First-principles data

r²SCAN+rVV10 run on MgSb5Sc4 [Immm] finished: ρλ along the worst axis = 59.5 ×10⁻¹⁶ Ω m²